DFT results

Within r²SCAN, monoclinic CoNi2Pt (space group #8) is found to have an electronic density of states N(EF) with SO coupling of 0.99 per eV per atom and an E_coh (SOC) of 4.77 eV/atom.

monoclinic Co5PtSe12 (space group #12) was studied in r2SCAN+rVV10, where its electronic density of states N(EF) with SO coupling equals 0.56 per eV per atom.

Within r²SCAN, orthorhombic Sc3IrO (space group #63) is found to have an electronic density of states N(EF) with SO coupling of 0.65 per eV per atom and an E_coh (SOC) of 6.03 eV/atom.

monoclinic SrAu11Sn (space group #12) was studied in r²SCAN, where its electronic density of states N(EF) with SO coupling equals 0.28 per eV per atom.

monoclinic SbN2Te2 (space group #12) was studied in r2SCAN+rVV10, where its electronic density of states N(EF) with SO coupling equals 0.39 per eV per atom.

monoclinic W5Mo4 (space group #12) was studied in r²SCAN, where its electronic density of states N(EF) with SO coupling equals 0.43 per eV per atom.

orthorhombic Hf2Rh5Ge (space group #55) was studied in r²SCAN, where its electronic density of states N(EF) with SO coupling equals 0.43 per eV per atom.

tetragonal AgGe4Te5 (space group #139) was studied in r2SCAN+rVV10, where its electronic density of states N(EF) with SO coupling equals 0.29 per eV per atom.